First-principles data

EtSH adsorbed on bare GaAs(110), coverage 0.74 per nm², intact | r2SCAN+rVV10 | closest bonding distance of adsorbate S to surface Ga 2.50 Å | largest change in S-H bond length on adsorption 0.027 Å